Calculated properties

KRhSe2 (space group P-3m1) by MACE-MPA-0 (machine-learned potential) -> heat of formation -0.7 eV atom⁻¹
ordered Cs0.5K0.5S (space group No. 44) by hybrid DFT (HSE06) -> heat of formation -1.0 eV atom⁻¹
ordered W0.5Mo1.5Nb (space group No. 65) by HSEsol -> computed bandgap 0.0 eV
clinocervantite (antimony(III,V) oxide) by DFT-PBEsol -> average ε∞ 5.466, directionally averaged long-wavelength refractive index 2.338; vs expt.: SbO2 (phase not stated): refractive index = 2 (at 589 nm, 298 K)
CsSrInI6 (space group No. 149) by DFT (r2SCAN) -> average volume per atom 53 Å^3/atom
HfSSe (space group No. 156), -2.4% biaxial strain in the (0001) plane by DFT (LDA) -> computed bandgap 0.0 eV
ordered K0.5Rb0.5TlO (space group No. 8) by DFT-PBEsol -> lowest zone-center optical phonon frequency (negative if imaginary) 49.61 cm-1, average ε∞ 5.111, directionally averaged long-wavelength refractive index 2.261
zincblende cadmium(II) sulfide (space group No. 216), -0.75% uniaxial strain along [111] by PBEsol on HSE06 bands + SOC -> electron mobility (directional average, 300 K) 419.3 cm2/V·s, μe along the stress axis at 300 K 413.7 cm2/V·s, mean electron mobility transverse to the applied stress at 300 K 422.1 cm2/V·s, hole mobility μh at 300 K (averaged over directions) 32.76 cm2/V·s, 300 K mobility of holes in the loading direction 50.76 cm2/V·s, average hole mobility perpendicular to the stress at 300 K 23.76 cm2/V·s; vs expt.: unstrained CdS (hexagonal, P63mc): hole mobility = 50 cm²/(V s) (300 K, highest reported); unstrained CdS (sphalerite, F-43m): electron mobility = 20 cm²/(V s)
ScV3O6 (space group R3) by PBEsol+DMFT -> largest long-lived d-shell local moment in the paramagnetic state 1.916 μ_B, maximum short-time (τ = 0) d-shell moment 2.144 μ_B
Sr2CoO2Cl2 (space group I4/mmm) by DFT-PBEsol -> mean density of states in a window of roughly ±0.2 eV centred on EF 0.469 states/eV per atom, spin polarisation in the vicinity of the Fermi level -81.40 %, maximum local spin moment 1.904 μ_B
carbon diselenide (space group No. 205) by r²SCAN+D3(BJ) (remark: without LO-TO splitting) -> top zone-centre optical mode 1315 cm-1
KCaCoH6 (space group No. 216) by DFT-PBEsol (remark: without LO-TO splitting) -> top zone-centre optical mode 1827 cm-1
K2RhO2F (space group No. 164) by DFT-PBEsol (remark: without LO-TO splitting) -> top zone-centre optical mode 504 cm-1
KCuCl2 (space group No. 122), -1.5% biaxial strain in the (001) plane by DFT (r2SCAN) -> strain-induced change in total energy 1.894 meV atom⁻¹, average in-plane stress (tensile positive) -0.832 GPa
RbInO2 (space group No. 166), -1.5% uniaxial strain along [0001] by DFT (r2SCAN) -> average volume per atom 15 Å^3/atom
ordered MgPbP0.5As1.5 (space group No. 5) by hybrid DFT (HSE06) -> heat of formation -0.2 eV atom⁻¹